First-principles data

| Compound | System | Method | Remark | Result |
|---|---|---|---|---|
| amorphous In-Ga-Zn oxide (In:Ga:Zn = 1:2:1) | O atom (bonded to 2 In and 1 Ga at 1.81 to 2.12 Å), defect-free, quenched sample 7 | r2SCAN | such values missed their lab check; a learned potential made the glass | quadrupole coupling C_Q of ¹⁷O 5.16 MHz; field-gradient asymmetry η 0.46 |
| amorphous Ga-Zn-O with Ga:Zn = 1:5 | O atom (bonded to 1 Ga and 2 Zn; 3.03 Å from the defect) at interstitial H (charge +1; as a hydroxyl; nearest metals Zn at 2.4 Å, Zn at 2.4 Å, Zn at 2.5 Å, Zn at 2.5 Å and Zn at 2.7 Å) | LAK on r2SCAN geometries | such values missed their lab check; a learned potential made the glass; the sign means little, as η is near 1 | quadrupole coupling C_Q of ¹⁷O -4.14 MHz |
| amorphous In-Zn-O with In:Zn = 1:2 | O atom (of a hydroxyl; neighbours Zn at 2.00 Å (which has 4 O), Zn at 2.03 Å (4 O), Zn at 2.13 Å (4 O); H at 0.970 Å; 0.97 Å from the defect) at interstitial H (charge -1; as a hydroxyl; nearest metals Zn at 2.3 Å, In at 2.4 Å, Zn at 2.5 Å, Zn at 2.6 Å and In at 3.1 Å) | r2SCAN | such values missed their lab check; a learned potential made the glass; it may ionize in a larger cell; metals trap two of the electrons, and in HSE06 such forms are almost never as stable as charge +1; includes a lasting rearrangement of the glass | quadrupole coupling C_Q of ¹⁷O -6.30 MHz; field-gradient asymmetry η 0.33 |
| amorphous In-Ga-Zn oxide (In:Ga:Zn = 2:1:3) | O atom (bonded to 1 In and 2 Zn; 3.48 Å from the defect) at an O vacancy holding one H (charge +1; as H on metal; the missing O was bonded to 3 In; nearest metals In at 2.1 Å, In at 2.2 Å, In at 2.6 Å, Ga at 2.7 Å and Ga at 3.2 Å) | r2SCAN | such values missed their lab check; a learned potential made the glass | quadrupole coupling C_Q of ¹⁷O 3.87 MHz; field-gradient asymmetry η 0.53 |